formula & symmetry & theory & bulk modulus B0 [GPa] \\
\hline
Hf₅RuRh₄ & P4/mmm & r2SCAN & 194 \\
Sc3ZnGa2 & P-3m1 & r2SCAN & 85 \\
LaCu₄Si₃ & P4/mmm & r2SCAN & 117 \\
CaIn₂S₄ (calcium indium sulfide) & P4₁22 & r2SCAN & 68 \\